First-principles data

crystal, symmetry, case, method, remark, result
Bi3Te2Se, P3m1, "neutral selenium-on-tellurium antisite (Se_Te) (site 4 of 4), simulation box of 36 atoms", optB88-vdW, -, calculated E_LUMO − E_HOMO 0.075 eV
Cd3Zn3S5Se, P3m1, "sulfur-site bismuth (Bi_S) (site 3 of 5), substituted fraction x = 1/15", PBEsol, "doubtful: the moment doesn't fit the electron count, so bands are partly filled on this k-mesh", calculated E_LUMO − E_HOMO 0.000 eV
α-strontium disilicide, -, "strontium-site lanthanum (La_Sr), substituted fraction x = 1/16", r2SCAN, -, calculated E_LUMO − E_HOMO 0.000 eV
In2GaAsSb2, Pm, "neutral indium-on-arsenic antisite (In_As) (next to 2 Ga and 2 In), simulation box of 24 atoms", PBE, -, calculated E_LUMO − E_HOMO 0.000 eV
ordered Sb2Se0.5Te2.5, C2/m, "antimony-site silicon (Si_Sb) (next to 2 Se and 4 Te), 25% Si doping", rev-vdW-DF2, -, calculated E_LUMO − E_HOMO 0.000 eV
In3Ga2P3As2, Cm, -, AM05, -, calculated E_LUMO − E_HOMO 0.163 eV
ordered Mg0.5Cd0.5SO4, Amm2, "oxygen-site nitrogen (N_O) (site 2 of 4), 12.5% N doping", HSE06@PBE, -, calculated E_LUMO − E_HOMO 2.317 eV; net spin magnetisation per cell 1 μ_B; maximum local spin moment 0.280 μ_B
Ge7Si5, P3m1, "germanium-site arsenic (As_Ge) (site 6 of 7), 3.57% As doping", optB86b-vdW, -, calculated E_LUMO − E_HOMO 0.000 eV